Calculated properties

SevenNet-l3i5 (machine-learned potential) gives CuNi$_{5}$In$_{2}$ [Amm2, #38] a bulk modulus of 140 GPa.
DFT-PBEsol gives a slab model of the (110) surface of TiFe$_{2}$Rh (thickness ≈ 8 Å, Os substituted for the outermost Fe) a net magnetic moment of 0.68 μB per atom.
DFT-HSE06 gives YbFe$_{4}$Ge$_{2}$ [P4$_{2}$/mnm, #136] a net magnetic moment of 1.54 μB per atom.
DFT-PBEsol predicts that an In atom occupying a Nb lattice site in Nb$_{3}$Te [Pm$\bar{3}$n, #223] (substitution level 1/24) has a density of states within about 0.4 eV of the Fermi level of 0.602 states/eV per atom.
DFT-r2SCAN predicts that a Cd atom occupying an Al lattice site (site 1 of 5) in Ga$_{3}$Al$_{5}$N$_{7}$P [P3m1, #156] (substitution level 1/15) has a theoretical gap between filled and empty levels of 0.000 eV.
DFT (LDA) predicts that a neutral Cd-on-Zn antisite (site 1 of 2) in MgCd3Zn2O6 [Cm] (24-atom cell, from the pure elements) (remark: doubtful: it includes the strain energy of another functional's geometry) has a formation energy of 0.95 eV.
DFT-HSE06 gives an Y atom occupying a La lattice site in La$_{2}$AuZnSi$_{2}$ [P$\bar{6}$m2, #187] (substitution level 1/8) a substitution energy of 0.17 eV.
DFT-r2SCAN predicts that YPt$_{2}$Pd$_{3}$ [R$\bar{3}$m, #166] has a volume of 16.4 Å³ per atom.